First-principles data

r2SCAN with semicore states run on amorphous Ga-Zn oxide (Ga:Zn = 1:1), O atom (bonded to 2 Ga and 1 Zn at 1.83 to 1.98 Å), defect-free, quenched sample 7 (remark: such values missed their lab check; a learned potential made the glass) finished: ¹⁷O C_Q = 5.55 MHz
HSE06 on r2SCAN geometries run on amorphous InGaZnO_x (In/Ga/Zn molar ratio 3/1/2), O atom (bonded to 2 In and 2 Zn; 3.01 Å from the defect) at an O vacancy holding one H (charge +1; as H on metal; the missing O was bonded to 3 In and 1 Ga; nearest metals Ga at 1.9 Å, In at 2.2 Å, In at 2.3 Å, In at 2.7 Å and Zn at 3.0 Å) (remark: such values missed their lab check; a learned potential made the glass) finished: ¹⁷O C_Q = 1.68 MHz
LAK on r2SCAN geometries run on non-crystalline In-Zn oxide of metal composition In:Zn = 5:1, O atom (bonded to 3 In at 2.02 to 2.10 Å), defect-free, quenched sample 4 (remark: such values missed their lab check; a learned potential made the glass) finished: ¹⁷O C_Q = 4.58 MHz
LAK on r2SCAN geometries run on amorphous InGaZnO_x (In/Ga/Zn molar ratio 2/1/1), O atom (bonded to 3 In and 1 Zn at 1.95 to 2.22 Å), defect-free, quenched sample 8 (remark: such values missed their lab check; a learned potential made the glass) finished: ¹⁷O C_Q = -2.95 MHz
LAK on r2SCAN geometries run on amorphous InGaZnO_x (In/Ga/Zn molar ratio 5/1/6), O atom (bonded to 3 In and 1 Zn at 1.98 to 2.28 Å), defect-free, quenched sample 7 (remark: such values missed their lab check; a learned potential made the glass) finished: ¹⁷O C_Q = -1.37 MHz
HSE06 on r2SCAN geometries run on amorphous InGaZnO_x (In/Ga/Zn molar ratio 1/3/2), O atom (bonded to 1 In and 2 Ga; 1.56 Å from the defect) at interstitial H (charge +1; as a hydroxyl; nearest metals Ga at 2.3 Å, Zn at 2.4 Å, Zn at 2.4 Å, Ga at 2.7 Å and Zn at 2.7 Å) (remark: such values missed their lab check; a learned potential made the glass; the sign means little, as η is near 1) finished: ¹⁷O C_Q = -4.56 MHz
LAK on r2SCAN geometries run on non-crystalline In-Zn oxide of metal composition In:Zn = 1:3, O atom (bonded to 1 In and 3 Zn; 3.37 Å from the defect) at an O vacancy (charge 0; the missing O was bonded to 4 Zn; nearest metals Zn at 1.6 Å, Zn at 1.8 Å, Zn at 1.9 Å, Zn at 2.1 Å and Zn at 3.5 Å) (remark: such values missed their lab check; a learned potential made the glass) finished: ¹⁷O C_Q = 1.93 MHz
r²SCAN run on amorphous In-Ga-Zn oxide (In:Ga:Zn = 3:1:1), O atom (bonded to 1 In and 2 Ga; to 2 In and 2 Ga without the defect; 3.05 Å from the defect) at an O vacancy holding one H (charge +1; as H on metal; the missing O was bonded to 2 In and 1 Ga; nearest metals Ga at 1.8 Å, In at 2.1 Å, In at 2.6 Å, In at 3.2 Å and In at 3.7 Å) (remark: such values missed their lab check; a learned potential made the glass) finished: ¹⁷O C_Q = 4.98 MHz, η (EFG) = 0.37
LAK on r2SCAN geometries run on non-crystalline In-Ga oxide of metal composition In:Ga = 1:5, O atom (bonded to 3 Ga; 2.98 Å from the defect) at interstitial H (charge -1; as a hydroxyl; nearest metals Ga at 2.4 Å, Ga at 2.7 Å, In at 2.7 Å, Ga at 2.8 Å and In at 3.2 Å) (remark: such values missed their lab check; a learned potential made the glass; it may ionize in a larger cell; metals trap two of the electrons, and in HSE06 such forms are almost never as stable as charge +1) finished: ¹⁷O C_Q = 4.05 MHz
HSE06 on r2SCAN geometries run on non-crystalline In-Zn oxide of metal composition In:Zn = 1:5, O atom (bonded to 2 In and 3 Zn; 3.66 Å from the defect) at interstitial H (charge -1; as a hydroxyl; nearest metals Zn at 2.5 Å, Zn at 2.5 Å, Zn at 2.6 Å, Zn at 2.7 Å and In at 2.9 Å) (remark: such values missed their lab check; a learned potential made the glass; it may ionize in a larger cell; metals trap two of the electrons, and in HSE06 such forms are almost never as stable as charge +1; includes a lasting rearrangement of the glass) finished: ¹⁷O C_Q = -0.97 MHz
r2SCAN with semicore states run on amorphous InGaZnO_x (In/Ga/Zn molar ratio 2/3/1), O atom (bonded to 1 In and 2 Ga at 1.85 to 2.25 Å), defect-free, quenched sample 6 (remark: such values missed their lab check; a learned potential made the glass) finished: ¹⁷O C_Q = 4.07 MHz
LAK on r2SCAN geometries run on amorphous Ga-Zn oxide (Ga:Zn = 1:5), O atom (bonded to 2 Ga and 1 Zn; 3.46 Å from the defect) at an O vacancy (charge +2; the missing O was bonded to 2 Ga and 1 Zn; nearest metals Ga at 1.9 Å, Zn at 2.2 Å, Zn at 3.3 Å, Zn at 3.5 Å and Zn at 3.5 Å) (remark: such values missed their lab check; a learned potential made the glass; includes a lasting rearrangement of the glass) finished: ¹⁷O C_Q = 4.93 MHz
r2SCAN with semicore states run on amorphous In-Zn oxide (In:Zn = 1:2), O atom (bonded to 1 In and 3 Zn at 1.91 to 2.12 Å) (the higher in coupling of 2 such), defect-free, quenched sample 7 (remark: such values missed their lab check; a learned potential made the glass) finished: ¹⁷O C_Q = 2.96 MHz
LAK on r2SCAN geometries run on non-crystalline In-Ga oxide of metal composition In:Ga = 2:1, O atom (bonded to 3 In and 1 Ga; 3.57 Å from the defect) at an O vacancy (charge 0; the missing O was bonded to 4 In; nearest metals In at 1.8 Å, In at 1.9 Å, In at 2.4 Å, In at 2.5 Å and Ga at 3.5 Å) (remark: such values missed their lab check; a learned potential made the glass) finished: ¹⁷O C_Q = 1.72 MHz
r²SCAN run on amorphous In-Zn oxide (In:Zn = 1:1), O atom (bonded to 1 In and 2 Zn; 2.46 Å from the defect) at an O vacancy (charge 0; the missing O was bonded to 1 In and 3 Zn; nearest metals In at 1.5 Å, Zn at 1.9 Å, Zn at 2.2 Å, Zn at 2.9 Å and Zn at 3.3 Å) (remark: such values missed their lab check; a learned potential made the glass; the sign means little, as η is near 1) finished: ¹⁷O C_Q = -4.18 MHz, η (EFG) = 0.94
LAK on r2SCAN geometries run on amorphous InGaZnO_x (In/Ga/Zn molar ratio 1/4/1), O atom (bonded to 1 In and 2 Ga at 1.84 to 2.12 Å), defect-free, quenched sample 6 (remark: such values missed their lab check; a learned potential made the glass; the sign means little, as η is near 1) finished: ¹⁷O C_Q = 4.11 MHz
LAK on r2SCAN geometries run on non-crystalline In-Ga oxide of metal composition In:Ga = 1:2, O atom (bonded to 2 In and 1 Ga; 3.83 Å from the defect) at an O vacancy holding one H (charge -1; as H on metal; the missing O was bonded to 2 In and 1 Ga; nearest metals In at 1.9 Å, In at 1.9 Å, Ga at 1.9 Å, In at 3.3 Å and Ga at 3.5 Å) (remark: such values missed their lab check; a learned potential made the glass; metals trap two of the electrons, and in HSE06 such forms are almost never as stable as charge +1) finished: ¹⁷O C_Q = 3.43 MHz
LAK on r2SCAN geometries run on non-crystalline Ga-Zn oxide of metal composition Ga:Zn = 1:2, O atom (bonded to 1 Ga and 3 Zn; 2.96 Å from the defect) at an O vacancy (charge +2; the missing O was bonded to 1 Ga and 2 Zn; nearest metals Zn at 2.3 Å, Zn at 2.6 Å, Ga at 2.9 Å, Zn at 3.1 Å and Zn at 3.1 Å) (remark: such values missed their lab check; a learned potential made the glass) finished: ¹⁷O C_Q = -1.63 MHz
LAK on r2SCAN geometries run on a-InGaZnO4 obtained at a quenching rate of 3 K ps⁻¹, O atom (bonded to 2 In and 1 Ga; 3.84 Å from the defect) at interstitial H (charge -1; as a hydroxyl; nearest metals Zn at 2.5 Å, In at 2.6 Å, In at 2.7 Å, In at 2.7 Å and In at 2.7 Å) (remark: such values missed their lab check; a learned potential made the glass; metals trap two of the electrons, and in HSE06 such forms are almost never as stable as charge +1; includes a lasting rearrangement of the glass) finished: ¹⁷O C_Q = 4.98 MHz
HSE06 on r2SCAN geometries run on amorphous InGaZnO_x (In/Ga/Zn molar ratio 3/2/1), O atom (bonded to 2 In and 1 Ga; 2.89 Å from the defect) at an O vacancy holding one H (charge -1; as H on metal; the missing O was bonded to 1 In and 2 Ga; nearest metals Ga at 1.8 Å, In at 2.4 Å, Ga at 2.8 Å, In at 3.4 Å and Ga at 3.5 Å) (remark: such values missed their lab check; a learned potential made the glass; it may ionize in a larger cell; metals trap two of the electrons, and in HSE06 such forms are almost never as stable as charge +1) finished: ¹⁷O C_Q = 6.02 MHz
LAK on r2SCAN geometries run on amorphous InGaZnO_x (In/Ga/Zn molar ratio 1/3/6), O atom (bonded to 2 In and 2 Zn; 3.51 Å from the defect) at interstitial H (charge -1; as a hydroxyl; nearest metals Zn at 2.5 Å, Zn at 2.6 Å, In at 2.7 Å, In at 2.8 Å and In at 3.1 Å) (remark: such values missed their lab check; a learned potential made the glass; metals trap two of the electrons, and in HSE06 such forms are almost never as stable as charge +1) finished: ¹⁷O C_Q = 3.16 MHz
HSE06 on r2SCAN geometries run on amorphous In2O3, O atom (bonded to 4 In; 2.56 Å from the defect) at an O vacancy with one H 2.8 Å away (charge -1; as H on metal; the missing O was bonded to 4 In; the metals nearest to the vacant site are In at 1.8 Å, In at 2.1 Å, In at 2.1 Å, In at 2.6 Å and In at 3.7 Å) (remark: such values missed their lab check; a learned potential made the glass; it may ionize in a larger cell; metals trap two of the electrons, and in HSE06 such forms are almost never as stable as charge +1) finished: ¹⁷O C_Q = -3.39 MHz
HSE06 on r2SCAN geometries run on non-crystalline Ga-Zn oxide of metal composition Ga:Zn = 2:1, O atom (bonded to 3 Ga; 2.45 Å from the defect) at an O vacancy holding one H (charge -1; as H on metal; the missing O was bonded to 3 Ga; nearest metals Ga at 1.5 Å, Ga at 1.7 Å, Ga at 2.1 Å, Zn at 3.6 Å and Ga at 3.6 Å) (remark: such values missed their lab check; a learned potential made the glass; metals trap two of the electrons) finished: ¹⁷O C_Q = 5.42 MHz
LAK on r2SCAN geometries run on amorphous InGaZnO_x (In/Ga/Zn molar ratio 1/2/1), O atom (bonded to 1 In, 1 Ga and 1 Zn; 3.59 Å from the defect) at an O vacancy (charge +2; the missing O was bonded to 2 In, 1 Ga and 1 Zn; nearest metals Ga at 2.1 Å, In at 2.3 Å, Zn at 2.6 Å, In at 3.1 Å and Zn at 3.3 Å) (remark: such values missed their lab check; a learned potential made the glass) finished: ¹⁷O C_Q = 5.02 MHz
LAK on r2SCAN geometries run on amorphous InGaZnO_x (In/Ga/Zn molar ratio 1/1/4), O atom (bonded to 2 In and 1 Ga at 1.88 to 2.24 Å), defect-free, quenched sample 5 (remark: such values missed their lab check; a learned potential made the glass; the sign means little, as η is near 1) finished: ¹⁷O C_Q = -3.65 MHz
LAK on r2SCAN geometries run on non-crystalline In-Zn oxide of metal composition In:Zn = 2:1, O atom (bonded to 3 In; 2.13 Å from the defect) at an O vacancy holding one H (charge -1; as H on metal; the missing O was bonded to 4 In; nearest metals In at 2.0 Å, In at 2.2 Å, In at 2.3 Å, In at 2.6 Å and Zn at 3.5 Å) (remark: such values missed their lab check; a learned potential made the glass; it may ionize in a larger cell; metals trap two of the electrons, and in HSE06 such forms are almost never as stable as charge +1) finished: ¹⁷O C_Q = 4.16 MHz
r²SCAN run on amorphous InGaZnO_x (In/Ga/Zn molar ratio 5/1/3), O atom (bonded to 2 In and 2 Zn; 3.40 Å from the defect) at an O vacancy holding one H (charge +1; as H on metal; the missing O was bonded to 2 In and 2 Zn; nearest metals Zn at 1.9 Å, Zn at 2.0 Å, In at 2.2 Å, In at 2.4 Å and Ga at 3.3 Å) (remark: such values missed their lab check; a learned potential made the glass) finished: ¹⁷O C_Q = 4.26 MHz, η (EFG) = 0.70
LAK on r2SCAN geometries run on non-crystalline Ga-Zn oxide of metal composition Ga:Zn = 5:1, O atom (bonded to 3 Ga; 2.93 Å from the defect) at an O vacancy with one H 2.1 Å away (charge -1; as H on metal; the missing O was bonded to 3 Ga; the metals nearest to the vacant site are Ga at 1.5 Å, Ga at 1.6 Å, Ga at 2.1 Å, Ga at 3.2 Å and Zn at 3.3 Å) (remark: such values missed their lab check; a learned potential made the glass; metals trap two of the electrons) finished: ¹⁷O C_Q = 5.84 MHz
HSE06 on r2SCAN geometries run on non-crystalline In-Ga oxide of metal composition In:Ga = 1:1, O atom (bonded to 2 In and 1 Ga; 2.97 Å from the defect) (the lower in coupling of 2 such) at an O vacancy (charge +2; the missing O was bonded to 1 In and 2 Ga; nearest metals Ga at 1.7 Å, Ga at 1.8 Å, In at 2.1 Å, Ga at 2.9 Å and Ga at 3.2 Å) (remark: such values missed their lab check; a learned potential made the glass; includes a lasting rearrangement of the glass) finished: ¹⁷O C_Q = 5.69 MHz
HSE06 on r2SCAN geometries run on amorphous InGaZnO_x (In/Ga/Zn molar ratio 2/1/2), O atom (bonded to 1 In and 3 Zn; 2.52 Å from the defect) at an O vacancy holding one H (charge -1; as H on metal; the missing O was bonded to 1 Ga and 3 Zn; nearest metals Zn at 1.7 Å, Ga at 2.1 Å, Zn at 2.5 Å, Zn at 2.8 Å and In at 2.8 Å) (remark: such values missed their lab check; a learned potential made the glass; it may ionize in a larger cell; metals trap two of the electrons, and in HSE06 such forms are almost never as stable as charge +1) finished: ¹⁷O C_Q = 1.61 MHz
r²SCAN run on amorphous Ga2O3 (a-Ga2O3), O atom (bonded to 3 Ga; 2.55 Å from the defect) at an O vacancy holding one H (charge +1; as H on metal; the missing O was bonded to 3 Ga; nearest metals Ga at 1.9 Å, Ga at 2.2 Å, Ga at 2.6 Å, Ga at 2.7 Å and Ga at 2.9 Å) (remark: such values missed their lab check; a learned potential made the glass) finished: ¹⁷O C_Q = 5.12 MHz, η (EFG) = 0.34
HSE06 on r2SCAN geometries run on amorphous InGaZnO_x (In/Ga/Zn molar ratio 2/1/3), O atom (bonded to 3 In and 1 Zn; 3.95 Å from the defect) at interstitial H (charge +1; as a hydroxyl; nearest metals Zn at 2.6 Å, Ga at 2.8 Å, In at 2.8 Å, In at 2.8 Å and Ga at 2.9 Å) (remark: such values missed their lab check; a learned potential made the glass; includes a lasting rearrangement of the glass) finished: ¹⁷O C_Q = 3.15 MHz